Simulation summary

Q: What does r²SCAN give for an O vacancy with added H near the interface of HfO2 on Si(001) (6.5 Å into the amorphous HfO2 from interface 1, the upper (001) face of Si against HfO2) (remark: one site in one model; not checked against measurements)?
A: The binding energy of H relative to an interstitial H 6.9 Å into the amorphous HfO2, EF at the conduction-band minimum of Si (positive = bound) is 1.75 eV.